Computed values

At the HSE06 level, Zr on La's site next to interstitial H in hexagonal La2O3 (P-3m1) (in its lowest form at each charge) (remark: not checked against measurements) shows a (+2/0) charge transition level above the VBM at -1.5% hydrostatic volume change of 3.354 eV, a (+2/0) charge transition level above the VBM at +1.5% hydrostatic volume change of 3.358 eV, an ε(+2/0) − E_VBM at -2% biaxial (001) strain of 3.298 eV, an ε(+2/0) − E_VBM at +2% biaxial (001) strain of 3.293 eV, a (+2/0) charge transition level above the VBM at -1% strain under uniaxial stress along [100], most favorable defect orientation of 3.324 eV and a (+2/0) charge transition level above the VBM at +1% strain under uniaxial stress along [100], most favorable defect orientation of 3.349 eV. At the HSE06 level, the germanium–nitrogen complex (Ge(Y)–N(O)) in cubic Y₂O₃ (in its lowest form at each charge) (remark: the supercell may bias an open shell's anisotropy; not checked against measurements) shows a (+1/0) charge transition level above the VBM at -1.5% hydrostatic volume change of 2.082 eV, a (+1/0) charge transition level above the VBM at +1.5% hydrostatic volume change of 2.114 eV, a defect level (+1/0) above E_v with -2% biaxial strain in the (001) plane, in the energetically preferred orientation of 2.093 eV, a defect level (+1/0) above E_v with +2% biaxial strain in the (001) plane, in the energetically preferred orientation of 2.043 eV, a (+1/0) charge transition level above the VBM at -1% strain under uniaxial stress along [110], most favorable defect orientation of 2.109 eV and a (+1/0) charge transition level above the VBM at +1% strain under uniaxial stress along [110], most favorable defect orientation of 2.081 eV. According to HSE06, a technetium substitutional on zinc in ZnO (minimum-energy configuration at every charge state) (remark: the spin is unsure; not checked against measurements) has a (+2/+1) charge transition level above the VBM at -1.5% hydrostatic volume change of 1.953 eV, a (+2/+1) charge transition level above the VBM at +1.5% hydrostatic volume change of 1.964 eV, an ε(+2/+1) − E_VBM at -2% biaxial (001) strain of 2.016 eV, an ε(+2/+1) − E_VBM at +2% biaxial (001) strain of 1.918 eV, a (+2/+1) charge transition level above the VBM at -1% strain under uniaxial stress along [100], most favorable defect orientation of 1.939 eV and a (+2/+1) charge transition level above the VBM at +1% strain under uniaxial stress along [100], most favorable defect orientation of 1.913 eV. According to HSE06, the carbon–tin complex (C(Si)–Sn(Si)) in low quartz (SiO₂) (in its lowest form at each charge) (remark: the supercell may bias an open shell's anisotropy; its two charges lie on unlike sites or axes; not checked against measurements) has a (+1/0) charge transition level above the VBM at -1.5% hydrostatic volume change of 0.907 eV, a (+1/0) charge transition level above the VBM at +1.5% hydrostatic volume change of 1.011 eV, an ε(+1/0) − E_VBM at -2% biaxial (001) strain of 0.890 eV, an ε(+1/0) − E_VBM at +2% biaxial (001) strain of 1.041 eV, a (+1/0) charge transition level above the VBM at -1% strain under uniaxial stress along [100], most favorable defect orientation of 0.964 eV and a (+1/0) charge transition level above the VBM at +1% strain under uniaxial stress along [100], most favorable defect orientation of 0.967 eV. According to HSE06, Te on Si's site next to Te on Si's site in diamond cubic Si (Fd-3m) (in its lowest form at each charge) has a (+1/0) charge transition level above the VBM at -1.5% hydrostatic volume change of 1.034 eV, a (+1/0) charge transition level above the VBM at +1.5% hydrostatic volume change of 1.075 eV, a defect level (+1/0) above E_v with -2% biaxial strain in the (001) plane, in the energetically preferred orientation of 0.877 eV, a (+1/0) charge transition level above the VBM at -1% strain under uniaxial stress along [110], most favorable defect orientation of 0.975 eV and a (+1/0) charge transition level above the VBM at +1% strain under uniaxial stress along [110], most favorable defect orientation of 1.031 eV. According to HSE06, the magnesium–hydrogen complex (Mg(Sc)–Hᵢ) in cubic Sc₂O₃ (in its lowest form at each charge) (remark: the pair may not be bound; its two charges lie on unlike sites or axes; not checked against measurements) has a (0/-2) charge transition level above the VBM at -1.5% hydrostatic volume change of 4.203 eV, a (0/-2) charge transition level above the VBM at +1.5% hydrostatic volume change of 4.146 eV, a defect level (0/-2) above E_v with -2% biaxial strain in the (001) plane, in the energetically preferred orientation of 4.199 eV, a defect level (0/-2) above E_v with +2% biaxial strain in the (001) plane, in the energetically preferred orientation of 4.066 eV, a (0/-2) charge transition level above the VBM at -1% strain under uniaxial stress along [110], most favorable defect orientation of 4.176 eV and a (0/-2) charge transition level above the VBM at +1% strain under uniaxial stress along [110], most favorable defect orientation of 4.150 eV. At the HSE06 level, the gallium–magnesium complex (Ga(As)–Mg(Ga)) in GaAs (in its lowest form at each charge) shows a (0/-1) charge transition level above the VBM at -1.5% hydrostatic volume change of 0.280 eV, a (0/-1) charge transition level above the VBM at +1.5% hydrostatic volume change of 0.298 eV, a defect level (0/-1) above E_v with -2% biaxial strain in the (001) plane, in the energetically preferred orientation of 0.239 eV, a defect level (0/-1) above E_v with +2% biaxial strain in the (001) plane, in the energetically preferred orientation of 0.190 eV, a (0/-1) charge transition level above the VBM at -1% strain under uniaxial stress along [110], most favorable defect orientation of 0.223 eV and a (0/-1) charge transition level above the VBM at +1% strain under uniaxial stress along [110], most favorable defect orientation of 0.280 eV. According to HSE06, F on O's site next to Sc on Hf's site in HfZrO4 (Pc) (an ordered alloy, in its lowest form at each charge) (remark: the supercell may bias an open shell's anisotropy; its two charges lie on unlike sites or axes; not checked against measurements) has a (-1/-2) charge transition level above the VBM at -1.5% hydrostatic volume change of 5.539 eV, a (-1/-2) charge transition level above the VBM at +1.5% hydrostatic volume change of 5.452 eV, an ε(-1/-2) − E_VBM at +2% biaxial (001) strain of 5.486 eV, a defect level E(-1/-2) − E_v, uniaxially stressed along [100] to -1% strain of 5.488 eV and a defect level E(-1/-2) − E_v, uniaxially stressed along [100] to +1% strain of 5.525 eV.